formula; system; theory; remark; result
gaseous SiF3(OSiMe3); name: trifluoro(trimethylsiloxy)silane; ωB97M-V//ωB97X-D3(BJ); "not checked against measurements; the ion is at best metastable; a dipole-bound anion wouldn't show in this basis"; adiabatic electron affinity -0.68 eV
Ru(0001)-(2×2) with 0.25 ML of O in hcp sites; "C atom (bonded to O and 2 C; one of 2 alike) of intact adsorbed acetylacetone (enol), coverage = 0.99/nm2"; RPBE ΔSCF on r2SCAN+rVV10 geometries; its lab check passed, but had no case like this; core-level C 1s binding energy (from the Fermi level, calibrated to one measured line) 285.70 eV
Ruddlesden-Popper Sr2TiO4 supercell (4 f.u.) in which Hf replaces 2 of the Ti atoms; most stable of the configurations tested, unstressed P21/c structure; r2SCAN+rVV10; not checked against measurements; largest displacement of O from its ideal site 0.19 Å
gas-phase dissociation GaBr3(thf) → GaBr3 + THF; thf: tetrahydrofuran; PBE0-D3(BJ)//ωB97X-D3(BJ); not checked against measurements; bond dissociation energy at 0 K 1.09 eV
pristine (001) facet of C54-type TiSi2; "surface Ti atom (bonded to H and 8 Si, and to Si of the adsorbate; level with the adsorbate-free surface's top heavy atom) beside reacted SiH2I2 (split into SiH2 (on Si and Ti) and 2 × I (on Ti)), coverage = 0.64/nm2"; r2SCAN ΔSCF on r2SCAN+rVV10 geometries; "its lab check passed, but had no case like this; the thin slab distorts; the surface is metastable, as it has a lower form; its calibration, in a metal, may not carry over; other products may be lower"; core-level Ti 2p3/2 binding energy (from the Fermi level, calibrated to one measured line) 453.86 eV
CH2NC adsorbed on the Al/Co termination of CoAl(110); -; rev-vdW-DF2; -; "shortest bond from adsorbate C to surface Co 1.87 Å; shortest bond from adsorbate C to surface Al 2.45 Å; C-N bond length within the adsorbate 1.28 Å; longest C-H bond length within the adsorbate 1.10 Å"
B-O5Ta2; Cr_Ta center; G0W0 from r2SCAN + r2SCAN relaxation energies; "less sure for a partly filled d or f shell; the host's gap is unsure; not converged with the cell's size; not checked against measurements"; transition level above valence band (+1/0) 1.50 eV
amorphous oxide with a metal composition of In:Ga:Zn = 5:1:3; "O atom (bonded to 2 In and 1 Zn; 2.67 Å from the defect) at an O vacancy holding two H (charge +2; as one H on metal and a hydroxyl; the missing O was bonded to 3 In and 1 Ga; nearest metals Ga at 1.8 Å, In at 2.3 Å, In at 2.3 Å, In at 2.3 Å and In at 3.5 Å)"; LAK on r2SCAN geometries; "such values missed their lab check; a learned potential made the glass"; quadrupole coupling C_Q of ¹⁷O 3.33 MHz
dissociation of adsorbed CH3NH into adsorbed CH3 and NH on Si-terminated ZrSi2(021) (lattice parameters c < a < b); -; rev-vdW-DF2; this method missed its lab check; activation barrier from the adsorbed reactant 2.24 eV
Al-substituted rutile TiO2 (8-f.u. supercell, 2 Al_Ti, 1 oxygen vacancy); film orientation: (101), in-plane lattice: clamped to SnO2, space group: P1, configuration: lowest in energy found, axes: ideal rutile cell; DFT (PBEsol); "not checked against measurements; undoped rutile TiO2 comes out much too soft; includes local shifts around the defects"; "mean polar displacement of Ti along a 0.106 Å; mean polar displacement of Ti along b 0.072 Å; mean polar displacement of Ti along c 0.070 Å"
polar orthorhombic (Pca21) HfO2 with La on 6.25% of the cation sites and Ta on 6.25% of the cation sites; fully relaxed Hf28La2Ta2O64 supercell, one special quasi-random structure; DFT (LDA); not checked against measurements; "lattice constant a 5.203 Å; lattice constant b 5.017 Å; lattice constant c 5.033 Å"
oxygen vacancy near the Al2O3/Al0.25Ga0.75N(0001) interface; 2.9 Å from the N-face Al0.25Ga0.75N (000-1) interface (interface 2) into the amorphous Al2O3, bonded to 3 Al, E_F at the Al0.25Ga0.75N VBM, O2-molecule reservoir; DFT (r2SCAN); "one site in one model; not checked against measurements"; "formation energy (charge +1) 4.88 eV; formation energy (charge 0) 5.98 eV"